orthorhombic CsPbBr3 was studied in GGA-PBEsol (remark: without LO-TO splitting), where its highest Γ-point phonon frequency equals 145 cm^-1. TaNiCuAl (F-43m) was studied in GGA-PBEsol, where its near-Fermi-level density of states (DOS, window half-width ≈ 0.2 eV) equals 0.481 states/eV per atom, its ⟨v_F⟩ equals 4.394 10⁵ m/s, its Hill shear modulus equals 59.31 GPa, its VRH Young's modulus equals 161.4 GPa, its C11 equals 232.5 GPa and its C12 equals 173.4 GPa. Within r²SCAN+rVV10, cubic intermetallic NbRhCo4 (F-43m, no. 216) is found to have a formation energy of -0.17 eV/atom. tetragonal TiCoSb (titanium cobalt antimonide) (P4/nmm, no. 129) was studied in SevenNet-l3i5 (machine-learned potential), where its volume per atom equals 17.0 Å³/atom. Within SevenNet-l3i5 (machine-learned potential), trigonal YAlSi2 (yttrium aluminum silicide) (P-3m1, no. 164) is found to have a volume per atom of 19.9 Å³/atom. RbKO2 (C2/c) (+1.5% uniaxial strain along [001]) was studied in HSE, where its calculated electronic band gap equals 3.66 eV. Within LDA, tetragonal Ta2CuAs4 (tantalum copper arsenide) (P-4m2, no. 115) is found to have a near-Fermi-level density of states (DOS, window half-width ≈ 0.2 eV) of 0.408 states/eV per atom. Within PBE0, trigonal In2GaP3 (indium gallium phosphide) (P3m1, no. 156) is found to have a calculated electronic band gap of 2.04 eV. Within HISS, orthorhombic intermetallic WMoIrCo (Pmmm, no. 47) (+2.4% biaxial strain in the (001) plane) is found to have a near-Fermi-level density of states (DOS, window half-width ≈ 0.2 eV) of 0.348 states/eV per atom, a ⟨v_F⟩ of 8.192 10⁵ m/s, an E_strain of 30.23 meV/atom and an average in-plane stress (tensile positive) of 14.59 GPa. Within SCAN, monoclinic AuCdAlTe3 (gold cadmium aluminum telluride) (Cm, no. 8) (remark: doubtful: the gap is so narrow that the bands may be crossed or inverted) is found to have a calculated lowest direct band-gap energy E_dir of 0.060 eV. Within LDA, cubic WSTe (F-43m, no. 216) (on the lattice of SnSTe) is found to have a near-Fermi-level density of states (DOS, window half-width ≈ 0.4 eV) of 0.847 states/eV per atom. Y2CoNiIn4 (Amm2) was studied in AM05, where its volume per atom equals 20.0 Å³/atom. Within HSE06+BSE, cubic GaSbO4 (F-43m, no. 216) is found to have an E_B of the lowest-lying direct exciton of 1.378 eV. orthorhombic intermetallic VNb (Imma, no. 74) was studied in r²SCAN, where its calculated electronic band gap equals 0.00 eV. Within r²SCAN, monoclinic PbSnSSe (P2/m, no. 10) (-1.5% uniaxial strain along [100], other dimensions held) is found to have a calculated electronic band gap of 0.00 eV. Sc3ZnAlIn (I4/mmm) was studied in r²SCAN+D3(BJ)+SOC, where its near-Fermi-level density of states (DOS, window half-width ≈ 0.4 eV) equals 0.559 states/eV per atom and its alloy formation enthalpy from the P4/mmm parent compounds Sc3ZnAl2 and Sc3ZnIn2 equals 14.76 meV/atom.